Calculated properties

Task: estimate the r²SCAN+D3(BJ) result for NbMo₃Se₇Te (#156) (under 4.5 GPa pressure) (remark: without LO-TO splitting).
Answer: maximum zone-center phonon frequency (no LO-TO splitting) 352 1/cm

Task: estimate the vdW-DF-cx result for NbNi₂ (#71).
Answer: calculated band gap 0.00 eV

Q: What does DFT-PBEsol give for Sn₂BiSbSe₅ (#8)?
A: The lowest optical phonon frequency at Γ (imaginary shown as negative) is 29.36 1/cm.

Q: What does DFT-HSE06 give for PtNiCuAl₃ (#156) (uniaxial ε_[11̄00] = +2.4%, ε_⊥ = 0)?
A: The calculated band gap is 0.00 eV.

Q: What does SCAN+rVV10 give for SnPtS2Se2 (P-6m2)?
A: The density of states within about 0.2 eV of the Fermi energy is 0.401 states/eV per atom.

Task: estimate the DFT-r2SCAN result for HfZr₂PbO₈ (#121) (under 10 GPa pressure) (remark: without LO-TO splitting).
Answer: maximum zone-center phonon frequency (no LO-TO splitting) 709 1/cm

Task: estimate the RPA@r²SCAN result for RbH₂I (#59).
Answer: formation energy -0.90 eV atom⁻¹

Task: estimate the DFT-r2SCAN result for Cu2O (Pn-3m) (+3% biaxial strain in the (110) plane, other dimensions held).
Answer: strain-induced change in total energy 17.39 meV per atom and average in-plane stress (σ_xx + σ_yy)/2 (tensile > 0) 6.838 GPa